We ran HSE03 on MgLi2SiS4 [Ama2] (remark: doubtful: it includes the strain energy of another functional's geometry) and found that its E − E(I-42m ordering) is 201.5 meV atom⁻¹.
When monoclinic silver copper indium sulfide AgCuIn<sub>2</sub>S<sub>4</sub> [C2, no. 5] is calculated with r2SCAN, the E − E(I-42m ordering) is -0.011 meV atom⁻¹.
We ran r2SCAN on monoclinic Cu<sub>2</sub>ZnGeSe<sub>4</sub> [C2, no. 5] and found that its E − E(I-42m ordering) is -5.777 meV atom⁻¹.
When Mg2CuGaSe4 [C2] is calculated with PET-MAD-S 1.6 (machine-learned potential), the E − E(I-42m ordering) is -4.073 meV atom⁻¹.
We ran PBEsol on orthorhombic lithium silver iodide Li<sub>3</sub>AgI<sub>4</sub> [Pmm2, no. 25] and found that its E − E(I-42m ordering) is 0.065 meV atom⁻¹.
We ran MACE-MPA-0 (machine-learned potential) on Cu2TlAlSe4 [C2] and found that its E − E(I-42m ordering) is -2.081 meV atom⁻¹.
We ran MACE-MPA-0 (machine-learned potential) on Cu2CaGeTe4 [C2] and found that its E − E(I-42m ordering) is 46.48 meV atom⁻¹.
We ran WC on Cu2CdGeSe4 [P1] (remark: doubtful: it includes the strain energy of another functional's geometry) and found that its E − E(I-42m ordering) is 11.80 meV atom⁻¹.
We ran HSE06 on Zn2CuGaSe4 [Pmm2] (remark: doubtful: it includes the strain energy of another functional's geometry) and found that its E − E(I-42m ordering) is 42.68 meV atom⁻¹.
When monoclinic sodium magnesium indium selenide NaMg<sub>2</sub>InSe<sub>4</sub> [C2, no. 5] is calculated with PBEsol, the E − E(I-42m ordering) is 12.36 meV atom⁻¹.
We ran PET-OMAD-S (machine-learned potential) on monoclinic MgGa<sub>2</sub>SiAs<sub>4</sub> [C2, no. 5] and found that its E − E(I-42m ordering) is 21.51 meV atom⁻¹.
When orthorhombic Li<sub>2</sub>HgSiSe<sub>4</sub> [Ama2, no. 40] is calculated with LAK (remark: doubtful: it includes the strain energy of another functional's geometry), the E − E(I-42m ordering) is 11.84 meV atom⁻¹.
When monoclinic copper cadmium scandium telluride CuCd<sub>2</sub>ScTe<sub>4</sub> [C2, no. 5] is calculated with PBEsol, the E − E(I-42m ordering) is -1.463 meV atom⁻¹.
When monoclinic silver zinc gallium sulfide AgZn<sub>2</sub>GaS<sub>4</sub> [C2, no. 5] is calculated with HSE06, the E − E(I-42m ordering) is 12.56 meV atom⁻¹.
When orthorhombic hafnium titanium platinum antimonide HfTi<sub>2</sub>Pt<sub>4</sub>Sb<sub>4</sub> [Ama2, no. 40] is calculated with OFR2 (remark: doubtful: it includes the strain energy of another functional's geometry), the E − E(I-42m ordering) is -2.949 meV atom⁻¹.
When orthorhombic yttrium lutetium copper carbide YLu<sub>3</sub>Cu<sub>4</sub>C<sub>4</sub> [Cmmm, no. 65] is calculated with GAM (remark: doubtful: it includes the strain energy of another functional's geometry), the E − E(I-42m ordering) is 0.166 meV atom⁻¹.
When triclinic ordered HgS<sub>0.25</sub>Se<sub>0.25</sub>Te<sub>0.5</sub> [P1, no. 1] is calculated with HSE06 (remark: doubtful: it includes the strain energy of another functional's geometry), the E − E(I-42m ordering) is -4.620 meV atom⁻¹.
When orthorhombic ordered CuIn<sub>0.5</sub>Ga<sub>0.5</sub>Te<sub>2</sub> [Amm2, no. 38] is calculated with PET-OMat-S (machine-learned potential), the E − E(I-42m ordering) is 7.394 meV atom⁻¹.
When Ir6SnGe [P4/nbm] is calculated with vdW-DF-C09 (remark: doubtful: it includes the strain energy of another functional's geometry), the E − E(I-42m ordering) is -8.368 meV atom⁻¹.
We ran TM on orthorhombic ordered CdSn<sub>0.5</sub>Ge<sub>0.5</sub>As<sub>2</sub> [Aem2, no. 39] (remark: doubtful: it includes the strain energy of another functional's geometry) and found that its E − E(I-42m ordering) is -3.610 meV atom⁻¹.
We ran PET-OMAD-S (machine-learned potential) on tetragonal copper cadmium tin telluride Cu<sub>2</sub>CdSnTe<sub>4</sub> [I-4, no. 82] and found that its E − E(I-42m ordering) is 3.450 meV atom⁻¹.
When orthorhombic Au<sub>2</sub>CdGeTe<sub>4</sub> [Pmm2, no. 25] is calculated with vdW-DF2 (remark: doubtful: it includes the strain energy of another functional's geometry), the E − E(I-42m ordering) is 14.03 meV atom⁻¹.
When orthorhombic copper chromium selenide Cu<sub>2</sub>CrSe<sub>4</sub> [Ama2, no. 40] is calculated with SevenNet-0 (machine-learned potential) (remark: doubtful: it includes the strain energy of another functional's geometry), the E − E(I-42m ordering) is 98.73 meV atom⁻¹.
When tetragonal thallium cadmium lead sulfide Tl<sub>2</sub>CdPbS<sub>4</sub> [P4/nbm, no. 125] is calculated with PBEsol, the E − E(I-42m ordering) is 1.483 meV atom⁻¹.
We ran PBEsol+D3(BJ) on orthorhombic beryllium copper lead selenide BeCu<sub>2</sub>PbSe<sub>4</sub> [Ama2, no. 40] (remark: doubtful: it includes the strain energy of another functional's geometry) and found that its E − E(I-42m ordering) is 17.31 meV atom⁻¹.
We ran WC on PbCd2HgSe4 [Ama2] (remark: doubtful: it includes the strain energy of another functional's geometry) and found that its E − E(I-42m ordering) is 0.627 meV atom⁻¹.
We ran r2SCAN on orthorhombic ordered CuGa<sub>0.5</sub>Al<sub>0.5</sub>Se<sub>2</sub> [Aem2, no. 39] and found that its E − E(I-42m ordering) is 27.07 meV atom⁻¹.
When Cd3HgTe4 [Amm2] is calculated with r2SCAN, the E − E(I-42m ordering) is -0.558 meV atom⁻¹.
We ran HSE06 on orthorhombic zinc indium tin phosphide ZnIn<sub>2</sub>SnP<sub>4</sub> [Pmm2, no. 25] and found that its E − E(I-42m ordering) is 29.04 meV atom⁻¹.